- glassy TiO₂, reaction Ti-O + HCl → Ti-Cl + H-O of one molecule with one Ti-O bond, in the product formed at one 1.92 Å bond chosen for its low-lying saddle point, between the attacked Ti (bonded to 5 O) and the leaving O (bonded to 3 Ti, at 101° and 131° to the bond): r2SCAN+rVV10 (remark: a learned potential made the glass; other bonds change too; the attacked bond doesn't fully break) q_Bader(attacked Ti) 2.25 e, partial charge (Bader) on the leaving O -1.32 e, Bader charge of the chlorine from the molecule -0.65 e, Bader charge of the transferred hydrogen 0.64 e